rev-vdW-DF2 predicts that the saddle-point configuration for an inward P hop at the (Al,Sc)-terminated Al3Sc(111) surface (1.1 P/nm², most stable subsurface site at depth ≤ 2.15 Å ↔ most stable site at depth 2.15–4.3 Å) (remark: the saddle leads to a state with a displaced host atom) has a lower of the two P vibrational frequencies perpendicular to the path (host atoms fixed) of 235 cm-1 and an upper transverse-mode frequency of phosphorus in the rigid-lattice approximation of 280 cm-1.
rev-vdW-DF2 gives the transition-state structure for P diffusing into Al3Ti(110) (Al termination) (P at 1.4 at./nm², between its strongest binding sites on the surface and within 2.15 Å below it) (remark: the saddle leads to a state with a displaced host atom) a lower of the two P vibrational frequencies perpendicular to the path (host atoms fixed) of 277 cm-1 and an upper transverse-mode frequency of phosphorus in the rigid-lattice approximation of 329 cm-1.